Calculated properties

| Compound | Space group | Case | Theory | Remark | Result | measured |
|---|---|---|---|---|---|---|
| AlMe2Cl adsorbed on bare TiN(111), ending in Ti | - | coverage 1.08 per nm², intact | r²SCAN+rVV10 | this method missed its lab check; the slab's magnetism is unchecked; the slab's magnetism is probably much exaggerated; at best metastable, as a reacted form is lower in r2SCAN+rVV10 | adsorption energy with respect to 1/2 (AlMe2Cl)2(g) -2.17 eV | - |
| amorphous ZrO2 on amorphous Al2O3 | - | O atom (bonded to 4 Al at 1.79 to 2.06 Å; 4.5 Å from the defect's centre; 4.1 Å into the amorphous Al2O3 from the interface) at an O vacancy (charge 0; 3.1 Å into the amorphous Al2O3 from the interface) in a stack | r²SCAN ΔSCF on HSE06 geometries | atoms' shifts narrowly missed their lab check; one small model of the interface; includes a wider rearrangement of the stack | change in the same atom's O 1s binding energy on introducing the defect 0.90 eV | - |
| oxygen interstitial (O_i) in low-density amorphous InGaZnO₄, density 5.53 g/cc | - | at a site where it rests at charge 0 as a peroxide ion, with O bonded to Zn at 1.98 Å, In at 2.17 Å, and O bonded to Ga at 1.99 Å, Zn at 2.05 Å, In at 2.57 Å, Fermi level at the conduction band minimum, against ½O2 | DFT-r2SCAN | a learned potential made the glass; not checked against measurements, and a related check on crystals missed; one site in one model | formation energy in charge state 0 0.81 eV; formation energy in charge state -2 -0.62 eV | - |
| amorphous HfO₂ with a surface OH density of 6.7 nm⁻² | - | C atom (bonded to 3 H and C) of intact adsorbed acetic acid, coverage 0.84 per nm² | HSE06 ΔSCF on r²SCAN+rVV10 geometries | its lab check passed, but had no case like this; one small patch, and a learned potential made the glass | carbon 1s ionisation energy referred to the adsorbate-free surface's vacuum level after calibration against a single measured line 290.78 eV | - |
| CaPt₅ | #191 | - | DFT-r2SCAN | - | lattice parameter a 5.351 Å; cell parameter along the c axis 4.388 Å | a = 5.322, c = 4.368 Å (Cu5Ca type) |
| interstitial H₂ in amorphous In-Ga-O (In:Ga = 3:1) | - | mean over sites beside voids, Fermi level at the conduction band minimum, against H2 gas | DD-PBE0 | a learned potential made the glass; not checked against measurements | ΔE_f of undissociated H₂ in the 0 charge state 0.34 eV | - |
| Y on W's site in amorphous WN | - | mean over sites | DFT-r2SCAN | not checked against measurements; a learned potential made the glass; only 2 sites gave a value; sites were chosen for an easy hop of the host's atom | vacancy exchange barrier with a neighboring W vacancy 0.28 eV; activation energy of the vacancy hop relative to that of W itself (difference in barriers minus vacancy binding) -1.18 eV | - |
| surface decomposition of AlH₂I* to AlH₂* + I* on the Al termination of Al₃Ti(110) | - | - | rev-vdW-DF2 | this method missed its lab check | energy barrier for the surface reaction from the adsorbed initial state 0.20 eV; transition-state level on the energy profile, with the gas-phase reactant as zero -1.86 eV | - |